Calculated properties

Within HSE06 with spin-orbit coupling, PbBi2Se4 [R-3m] is found to have a decrease in the HSE06 bandgap on including SOC of 0.76 eV. Within HSE06 with spin-orbit coupling, hexagonal CaAuSb [P6<sub>3</sub>/mmc, No. 194] is found to have a decrease in the HSE06 bandgap on including SOC of 0.00 eV. rhombohedral Bi<sub>2</sub>SnTe<sub>4</sub> [R-3m, No. 166] was studied in HSE06 with spin-orbit coupling, where its decrease in the HSE06 bandgap on including SOC equals 0.83 eV. hexagonal RbAuTe [P6<sub>3</sub>/mmc, No. 194] was studied in HSE06 with spin-orbit coupling, where its decrease in the HSE06 bandgap on including SOC equals 0.00 eV.